Within DFT-r2SCAN, an O atom (bonded to 1 Ga and 2 Zn; 3.23 Å from the defect) at an O vacancy (charge +2; the missing O was bonded to 1 In, 1 Ga and 1 Zn; nearest metals Ga at 1.8 Å, Zn at 1.8 Å, In at 2.2 Å, Zn at 2.8 Å and Zn at 3.3 Å) in amorphous InGaZnO4 of low density (5.53 g/cm³) (remark: not checked against measurements; a learned potential made the glass; without the cell's charged background, about 0.2 eV higher per unit of positive charge; with the core hole its sign may differ) is found to have an O 1s BE shift (initial state only) vs. mean O BE of the defect-free film of -0.34 eV and an initial-state O 1s core-level binding energy shift relative to the same atom in the defect-free structure of -0.16 eV.